{"compound": "LaSbFe2O6", "space_group": "R3", "method": "PET-OMat-S (machine-learned potential)", "bulk elastic modulus [GPa]": 100}
{"compound": "EuSnN2", "space_group": "P3m1", "method": "MACE-MPA-0 (machine-learned potential)", "bulk elastic modulus [GPa]": 67}